DFT results

crystal; functional; remark; enthalpy of reaction at 298 K [kJ/mol]
gas-phase reaction Al(N(CH3)2)2I → Al(N(CH3)2)I + N(CH3)2; r2SCAN-D4//PBE0-D3(BJ); not checked against measurements; 339.2